Computed values

Task: estimate the r2SCAN result for an O atom (bonded to 1 In, 1 Ga and 1 Zn; 3.99 Å from the defect) at an O vacancy (charge 0; the missing O was bonded to 2 Ga and 1 Zn; nearest metals In at 2.1 Å, Zn at 2.1 Å, Ga at 2.2 Å, Ga at 2.9 Å and In at 3.2 Å) in amorphous InGaZnO₄ (remark: such values missed their lab check; a learned potential made the glass).
Answer: ¹⁷O quadrupole coupling constant (C_Q) 4.72 MHz and EFG asymmetry parameter η 0.80